The (010) facet of Mg2ZrO4 (magnesium zirconium oxide) (No. 12) (8.3-Å-thick slab) was studied in HISS+SOC, where its CBM depth below vacuum equals 1.81 eV.
The (11-20) facet of Co-Ag-Cu compound CoAgCu5 (No. 160) (3.9-Å-thick slab) was studied in EAM (force field), where its E_surf equals 1.64 J m⁻².
Within N12, IrPd3As8 (R-3) is found to have a near-Fermi-level density of states (DOS, window half-width ≈ 0.4 eV) of 0.330 states/eV per atom.
The (110) facet of Hf-Nb-Ga compound Hf2NbGa (No. 123) (7.3-Å-thick slab) was studied in BEEF-vdW (remark: doubtful: it includes the strain energy of another functional's geometry), where its E_surf equals 1.86 J m⁻².
HfSnS4 (hafnium tin sulfide) (No. 26) was studied in r2SCAN+D3(BJ), where its atomic volume equals 23.0 Å³/atom.
Within DFT-PBEsol, the Sc-Cu-Ga compound ScCuGa (No. 62) is found to have an atomic volume of 16.0 Å³/atom.
Within DFT-HSE06, a neutral Ga-site vacancy (V_Ga) (site 7 of 8) in Ga4N3As (No. 6) (calculated in a cell of 32 atoms) is found to have a near-Fermi-level density of states (DOS, window half-width ≈ 0.4 eV) of 0.078 states/eV per atom.
Within BLYP, the (11-20) surface of K2PbSnAs2 (P3m1) (6.3 Å film) is found to have a CBM depth below vacuum of 2.63 eV.
the InGeTe2 (11-20) surface (No. 166) (8.5-Å-thick slab) was studied in MS-PBEl (remark: doubtful: it includes the strain energy of another functional's geometry), where its E_surf equals 0.18 J m⁻².
A neutral Ru-site vacancy (V_Ru) in Ru-Pt-Ni-Al compound Ru2Pt2NiAl5 (No. 123) (40-atom cell, chemical potentials of the pure elements) was studied in DFT-r2SCAN, where its formation enthalpy equals 1.77 eV.
The (001) facet of Co4AgSe8 (cobalt silver selenide) (No. 216) (14.9-Å-thick slab) was studied in DFT (LDA), where its near-Fermi-level density of states (DOS, window half-width ≈ 0.2 eV) equals 0.607 states/eV per atom.
Nb substituting for Pt in fluorite-type PtSn2 (Fm-3m) (1 in 8) was studied in DFT-HSE06 (remark: doubtful), where its ΔE_sub equals 2.78 eV.
Within EAM (force field), WPt8 (I4/mmm) (remark: without LO-TO splitting) is found to have a highest-frequency Γ mode without LO–TO splitting of 149 1/cm.
Er at the U position (Er_U) (site 1 of 3) in beta-uranium(V,VI) oxide (1 out of 12) was studied in DFT-PBEsol, where its lattice parameter a equals 7.032 Å, its lattice parameter b equals 11.38 Å, its unit cell dimension c equals 8.270 Å, its mean dopant-site bond length (CN = 7) equals 2.311 Å and its ΔV_atom/V_atom equals 0.217 %.
Within r2SCAN50, InSnVBr6 (indium tin vanadium bromide) (No. 149) is found to have a theoretical largest gap near EF of 2.600 eV and a maximum spin magnetic moment on a single atom of 2.652 μ_B.
Within PET-OMat-S+D3(BJ) (machine-learned potential), a free-standing 2D crystal of VP2S6 (No. 146) (1-layer slab) is found to have a heat of formation of -0.40 eV/atom.